DFT results

| Compound | Space group | System | Theory | Remark | Result |
|---|---|---|---|---|---|
| PtPdAuGa | P4mm | - | LDA | - | volume per atom 15 Å³/atom |
| trigonal Hf2PtS4Te2 | P3m1 | lattice parameters set to Hf2ZrS4Te2 values | HSEsol | - | calculated E_gap 0.0 eV |
| rhombohedral KScSSe | R3m | - | r2SCAN | - | calculated smallest direct gap 2.512 eV |
| hexagonal CeLi2Zn3 | P6/mmm | - | r2SCAN | - | net spin moment 0.2 μ_B/atom |
| rhombohedral NiMn2TiO6 | R3 | - | r²SCAN-L | doubtful: it includes the strain energy of another functional's geometry | formation enthalpy -2.1 eV per atom |
| rhombohedral ordered Mg0.5Zn0.5In | R-3m | lattice parameters set to AgZnIn2 values | HSE06 | doubtful: the k-mesh, or the interpolation on it, may be too coarse | density of electronic states g(E) within roughly 0.2 eV on either side of the Fermi level 0.301 states/eV per atom; ⟨vF⟩ 12.61 10⁵ m/s |
| hexagonal Nb6ZnBi2 | P-62m | - | r2SCAN | - | volume per atom 20 Å³/atom |
| B2 TiIr | - | - | r2SCAN | - | unit cell dimension a 3.108 Å; volumetric mass density 13.28 g/cm³; ⟨dNN⟩ 2.691 Å |